r2SCAN meta-GGA run on Al4Sb3As [R-3m], at 6 GPa finished: volume = 20.6 Å^3/atom
PET-OMAD-S (machine-learned potential) run on SnHg3SeTe3 [P4/mmm] finished: formation energy = -0.12 eV/atom
HSE06+D3(BJ) run on AuTiCl6 [P-1], on the lattice of ZrAuCl6 finished: max. atomic spin moment ms = 0.450 μB
PET-OMat-S (machine-learned potential) run on CoRhTa [P63/mmc] finished: volume = 14.0 Å^3/atom
PBEsol+DMFT run on α-VSr2O4, +2.4% biaxial strain in the (100) plane, other dimensions held finished: highest long-lived on-site d-electron moment in the paramagnetic (PM) phase = 0.735 μB, largest equal-time local magnetic moment of any d shell = 1.581 μB, quasiparticle mass enhancement = 2.244
HSE06 hybrid DFT run on Li3K5O4 [P-43m] finished: ρ_calc = 2.170 g/cm^3, mean nearest-neighbor separation = 2.564 angstrom, lattice parameter a = 5.986 angstrom, mean Li–neighbor distance (4 nearest neighbors) = 2.564 angstrom, mean K–neighbor distance (4 nearest neighbors) = 2.610 angstrom
HSE06 hybrid DFT run on SnMgSSe [C2/m] finished: volume = 22.8 Å^3/atom
mTASK run on Ag2BaSiTe4 [I222] finished: theoretical energy gap = 0.69 eV
PET-MAD-S 1.6 (machine-learned potential) run on In3AlN3As [Pm] finished: formation energy = -0.23 eV/atom
mBEEF run on LaAgSeTe [R-3m] finished: volume = 29.7 Å^3/atom
HSE06 hybrid DFT run on TaLaO4 [Cmc21] finished: theoretical minimum direct band gap = 5.180 eV
v2-sregTM run on GaSr2O4 [I4/mmm] (remark: doubtful: the average over energy may be far from the value at the Fermi level itself, and can even change the other way) finished: DOS within ~0.2 eV of EF = 1.349 states/eV per atom
r2SCAN meta-GGA run on In3Se2S2 [C2/m] finished: formation energy = -0.68 eV/atom
r2SCAN meta-GGA run on Cs3AgTe [P63/m] (remark: without LO-TO splitting) finished: top zone-centre optical mode = 141 cm-1
DFT (PBEsol) run on PtCa3O4 [I4/mmm] (remark: doubtful: two programs disagree under PBEsol) finished: formation energy = -2.29 eV/atom
rVV10 run on OsNO2F6 [Cmmm], at 6 GPa finished: volume = 11.3 Å^3/atom